Calculations on electron carriers in triclinic MgGe2O5 in P-1, triclinic with HSE06 with spin–orbit coupling yield a Seebeck coefficient at 600 K (doping 1e+18 per cm³) of -444 μV/K, a Seebeck coefficient at 600 K (doping 1e+19 per cm³) of -251 μV/K and a Seebeck coefficient at 600 K (doping 1e+20 per cm³) of -92 μV/K.
With r2SCAN with spin–orbit coupling, we obtain for p-type conduction in olivine-type LiInGeO4 a Seebeck coefficient at 600 K (doping 1e+18 per cm³) of 770 μV/K, a Seebeck coefficient at 600 K (doping 1e+19 per cm³) of 571 μV/K, a Seebeck coefficient at 600 K (doping 1e+20 per cm³) of 374 μV/K and a Seebeck coefficient at 600 K (doping 1e+21 per cm³) of 186 μV/K.
Calculations on electron carriers in orthorhombic BiMg2VO6 in Cmcm, orthorhombic with r2SCAN with spin–orbit coupling yield a Seebeck coefficient at 600 K (doping 1e+18 per cm³) of -661 μV/K, a Seebeck coefficient at 600 K (doping 1e+19 per cm³) of -463 μV/K, a Seebeck coefficient at 600 K (doping 1e+20 per cm³) of -265 μV/K and a Seebeck coefficient at 600 K (doping 1e+21 per cm³) of -75 μV/K.
Calculations on electron carriers in tetragonal Rb2NaHoF6 in I4/m, tetragonal with r2SCAN with spin–orbit coupling yield a Seebeck coefficient at 600 K (doping 1e+18 per cm³) of -495 μV/K, a Seebeck coefficient at 600 K (doping 1e+19 per cm³) of -300 μV/K and a Seebeck coefficient at 600 K (doping 1e+20 per cm³) of -125 μV/K.
With r2SCAN with spin–orbit coupling, we obtain for electron carriers in monoclinic Ba(IO3)2 (barium iodate) in C2/c, monoclinic a Seebeck coefficient at 600 K (doping 1e+18 per cm³) of -689 μV/K, a Seebeck coefficient at 600 K (doping 1e+19 per cm³) of -491 μV/K, a Seebeck coefficient at 600 K (doping 1e+20 per cm³) of -294 μV/K and a Seebeck coefficient at 600 K (doping 1e+21 per cm³) of -106 μV/K.
Calculations on holes in Sr3Al2N4 in Pnna with r2SCAN with spin–orbit coupling yield a Seebeck coefficient at 600 K (doping 1e+18 per cm³) of 759 μV/K, a Seebeck coefficient at 600 K (doping 1e+19 per cm³) of 560 μV/K, a Seebeck coefficient at 600 K (doping 1e+20 per cm³) of 361 μV/K and a Seebeck coefficient at 600 K (doping 1e+21 per cm³) of 158 μV/K.
With HSE06 with spin–orbit coupling, we obtain for electron carriers in triclinic CaAsO3 in P-1, triclinic a Seebeck coefficient at 600 K (doping 1e+18 per cm³) of -716 μV/K, a Seebeck coefficient at 600 K (doping 1e+19 per cm³) of -518 μV/K, a Seebeck coefficient at 600 K (doping 1e+20 per cm³) of -322 μV/K and a Seebeck coefficient at 600 K (doping 1e+21 per cm³) of -140 μV/K.
With HSE06 with spin–orbit coupling, we obtain for electron carriers in zircon-type lutetium orthovanadate in I4_1/amd, tetragonal a Seebeck coefficient at 600 K (doping 1e+18 per cm³) of -602 μV/K, a Seebeck coefficient at 600 K (doping 1e+19 per cm³) of -404 μV/K, a Seebeck coefficient at 600 K (doping 1e+20 per cm³) of -214 μV/K and a Seebeck coefficient at 600 K (doping 1e+21 per cm³) of -70 μV/K.
Calculations on p-type conduction in orthorhombic Te2SO7 in Pmn2_1, orthorhombic with HSE06 with spin–orbit coupling yield a Seebeck coefficient at 600 K (doping 1e+18 per cm³) of 703 μV/K, a Seebeck coefficient at 600 K (doping 1e+19 per cm³) of 505 μV/K, a Seebeck coefficient at 600 K (doping 1e+20 per cm³) of 310 μV/K and a Seebeck coefficient at 600 K (doping 1e+21 per cm³) of 135 μV/K.
With HSE06 with spin–orbit coupling, we obtain for holes in Sr2C3 in Fdd2 a Seebeck coefficient at 600 K (doping 1e+18 per cm³) of 664 μV/K, a Seebeck coefficient at 600 K (doping 1e+19 per cm³) of 466 μV/K, a Seebeck coefficient at 600 K (doping 1e+20 per cm³) of 273 μV/K and a Seebeck coefficient at 600 K (doping 1e+21 per cm³) of 107 μV/K.
With r2SCAN with spin–orbit coupling, we obtain for electron carriers in tetragonal Cd5OS4 in I-4m2, tetragonal a Seebeck coefficient at 600 K (doping 1e+18 per cm³) of -343 μV/K, a Seebeck coefficient at 600 K (doping 1e+19 per cm³) of -162 μV/K and a Seebeck coefficient at 600 K (doping 1e+20 per cm³) of -51 μV/K.
With r2SCAN with spin–orbit coupling, we obtain for electron carriers in orthorhombic Zr6O11 in Pmm2, orthorhombic (remark: The undoped crystal's own electrons and holes change the coefficient by 10 μV/K or more up to 10¹⁸ per cm³ at 600 K and up to 10¹⁹ at 900 K, and the second set's often at heavier doping and lower temperature too. Those values hang on the gap, and on giving electrons and holes the same relaxation time. r2SCAN usually makes a gap too narrow. HSE06 gives these bands a gap of 1.15 eV) a Seebeck coefficient at 600 K (doping 1e+18 per cm³) of -504 μV/K, a Seebeck coefficient at 600 K (doping 1e+19 per cm³) of -461 μV/K, a Seebeck coefficient at 600 K (doping 1e+20 per cm³) of -266 μV/K and a Seebeck coefficient at 600 K (doping 1e+21 per cm³) of -80 μV/K.
With r2SCAN with spin–orbit coupling, we obtain for p-type conduction in tetragonal Pb4Zr3TiO12 (PZT 75/25) in I4mm, tetragonal a Seebeck coefficient at 600 K (doping 1e+18 per cm³) of 596 μV/K, a Seebeck coefficient at 600 K (doping 1e+19 per cm³) of 399 μV/K, a Seebeck coefficient at 600 K (doping 1e+20 per cm³) of 209 μV/K and a Seebeck coefficient at 600 K (doping 1e+21 per cm³) of 69 μV/K.
With r2SCAN with spin–orbit coupling, we obtain for holes in Sb2TeSe2 in R3m (remark: The undoped crystal's own electrons and holes change the coefficient by 10 μV/K or more up to 10¹⁹ per cm³ at 600 K and up to 10²⁰ at 900 K, and the second set's often at heavier doping and lower temperature too. Those values hang on the gap, and on giving electrons and holes the same relaxation time. r2SCAN usually makes a gap too narrow. HSE06 gives these bands a gap of 0.32 eV) a Seebeck coefficient at 600 K (doping 1e+18 per cm³) of 133 μV/K, a Seebeck coefficient at 600 K (doping 1e+19 per cm³) of 352 μV/K, a Seebeck coefficient at 600 K (doping 1e+20 per cm³) of 229 μV/K and a Seebeck coefficient at 600 K (doping 1e+21 per cm³) of 84 μV/K.
With r2SCAN with spin–orbit coupling, we obtain for electrons in Mg3NF3 in Pm-3m a Seebeck coefficient at 600 K (doping 1e+18 per cm³) of -469 μV/K, a Seebeck coefficient at 600 K (doping 1e+19 per cm³) of -274 μV/K and a Seebeck coefficient at 600 K (doping 1e+20 per cm³) of -107 μV/K.
With r2SCAN with spin–orbit coupling, we obtain for electron carriers in triclinic BaP8 in P-1, triclinic (remark: The undoped crystal's own electrons and holes change the coefficient by 10 μV/K or more up to 10¹⁸ per cm³ at 900 K, and the second set's often at heavier doping and lower temperature too. Those values hang on the gap, and on giving electrons and holes the same relaxation time. r2SCAN usually makes a gap too narrow. HSE06 gives these bands a gap of 1.44 eV) a Seebeck coefficient at 600 K (doping 1e+18 per cm³) of -625 μV/K, a Seebeck coefficient at 600 K (doping 1e+19 per cm³) of -427 μV/K, a Seebeck coefficient at 600 K (doping 1e+20 per cm³) of -237 μV/K and a Seebeck coefficient at 600 K (doping 1e+21 per cm³) of -81 μV/K.